Simulation summary

HSE06 hybrid DFT gives a (110)-oriented surface of orthorhombic Ag2Cu (Fmmm) (7.6 Å film) an electron work function of 4.03 eV.
r2SCAN+SOC gives a neutral Hf vacancy in HfGaS (P4/nmm) (24-atom cell, from the pure elements) (remark: doubtful: it includes the strain energy of another functional's geometry) a defect formation enthalpy ΔHf of 3.89 eV.
r2SCAN meta-GGA predicts that a (11-20)-oriented surface of heterogenite-3R (HCoO2) (11.4 Å film) has an IP of 5.29 eV.
DFT-LDA gives a neutral O vacancy (V_{O}) (site 7 of 8) in monoclinic ordered Mg0.875Zn0.125O (Cm) (32-atom cell, from the pure elements) (remark: doubtful: it includes the strain energy of another functional's geometry) a defect formation enthalpy ΔHf of 6.77 eV.